A complex of magnesium incorporated on the hafnium sublattice and scandium incorporated on the hafnium sublattice (Mg(Hf)–Sc(Hf)) in monoclinic HfO2 (space group P21/c) (charge 0, spin 1/2, about C1 symmetry, nucleus: O with 3 Hf at 2.05 to 2.12 Å, 3.26 Å from the atom with the most spin) was studied in r²SCAN on HSE06 geometries (remark: in a test radical the isotropic part was over 25% off the all-electron value), where its isotropic ¹⁷O hyperfine constant A_iso equals -14.4 MHz and its ¹⁷O anisotropic hfi parameter (A∥ − a)/2 equals -12.4 MHz.

A complex of lanthanum incorporated on the aluminum sublattice and lanthanum incorporated on the aluminum sublattice (La(Al)–La(Al)) in α-Al2O3 (charge +1, spin 1/2, about C1 symmetry, nucleus: O with 4 Al at 1.84 to 1.99 Å, 2.57 Å from the atom with the most spin) was studied in DD-PBE0 on HSE06 geometries, where its isotropic ¹⁷O hyperfine constant A_iso equals -3.39 MHz, its ¹⁷O anisotropic hfi parameter (A∥ − a)/2 equals -4.05 MHz, its ¹⁷O nuclear quadrupole coupling e²Qq/h equals 2.38 MHz and its net spin within the atom's Voronoi cell equals 0.020 electrons.

Within r²SCAN on HSE06 geometries, a complex of silicon incorporated on the zirconium sublattice and an oxygen vacancy (Si(Zr)–V(O)) in monoclinic ZrO2 (charge +1, spin 1/2, on the O site with 3 Zr at a mean 2.09 Å, about C1 symmetry, nucleus: O with 1 Si at 1.68 Å and 2 Zr at 2.20 to 2.24 Å, 3.78 Å from the atom with the most spin) (remark: this charge is never the stable one; in a test radical the isotropic part was over 25% off the all-electron value) is found to have an isotropic ¹⁷O hyperfine constant A_iso of -5.32 MHz and a ¹⁷O anisotropic hfi parameter (A∥ − a)/2 of -1.50 MHz.